Computed values

Compound & Space group & Case & Method & Remark & Result \\
\hline
magnesium cadmium telluride Mg$_3$CdTe$_4$ & P-43m & Pt$_\text{i}$ center, an ordered alloy & HSE06 hybrid DFT & a lower state may be missing; this method missed its lab check on levels & emission bandwidth at 300 K for electron capture by a center of charge +1 0.35 eV \\
zircon-type ZrSiO$_4$ & - & Mo$_\text{i}$ center & HSE06 hybrid DFT & a lower state may be missing; this method missed its lab check on levels & emission bandwidth at 300 K for electron capture by a center of charge +3 0.68 eV \\
luzonite AlGa$_3$As$_4$ & P-43m & Ta$_\text{i}$ center, an ordered alloy & HSE06 hybrid DFT & a lower state may be missing; this method missed its lab check on levels & PL FWHM (300 K, hole capture, initial charge +1) 0.22 eV \\
GeSi$_3$ & P-4m2 & Cu$_\text{Si}$ center, an ordered alloy, on the 2g site with 2 Si + 2 Ge neighbours at a mean 2.38 Å & HSE06 hybrid DFT & this method missed its lab check on levels & PL FWHM (300 K, hole capture, initial charge -1) 0.17 eV \\
magnesium zinc oxide MgZnO$_2$ & Pmc2$_1$ & Ir$_\text{Zn}$ center, an ordered alloy & DD-RSH-CAM & - & emission bandwidth at 300 K for electron capture by a center of charge +2 0.82 eV \\
rhombohedral yttrium oxyfluoride & R-3m & Co$_\text{Y}$ center & HSE06 hybrid DFT & this method missed its lab check on levels & emission bandwidth at 300 K for electron capture by a center of charge 0 0.81 eV \\
magnesium zinc selenide MgZn$_7$Se$_8$ & F-43m & Ge$_\text{Zn}$ center, an ordered alloy, on the 4b site with 4 Se neighbours at a mean 2.47 Å & DD-RSH-CAM & - & emission bandwidth at 300 K for electron capture by a center of charge +2 0.44 eV \\
rhombohedral barium titanate & R3m & Ni$_\text{i}$ center & HSE06 hybrid DFT & a lower state may be missing; this method missed its lab check on levels & PL FWHM (300 K, hole capture, initial charge +1) 0.79 eV \\
γ-indium monoselenide & R3m & Fe$_\text{i}$ center & DD-RSH-CAM & a lower state may be missing; a charge may not be stable; this method missed its lab check on levels & PL FWHM (300 K, hole capture, initial charge +1) 0.23 eV \\
InAl7N8 & Cm & Sr on Al's site, an ordered alloy, on the 2a site with 4 N neighbours at a mean 1.91 Å & DD-RSH-CAM & a charge may not be stable; this method missed its lab check on levels & emission bandwidth at 300 K for electron capture by a center of charge 0 0.58 eV \\
gallium aluminum phosphide GaAl$_3$P$_4$ & P-43m & Rh$_\text{Ga}$ center, an ordered alloy & HSE06 hybrid DFT & - & PL FWHM (300 K, hole capture, initial charge -1) 0.27 eV \\
Al$_7$BN$_8$ & Cm & Ni$_\text{i}$ center, an ordered alloy & DD-RSH-CAM & a lower state may be missing; this method missed its lab check on levels & PL FWHM (300 K, hole capture, initial charge 0) 0.66 eV \\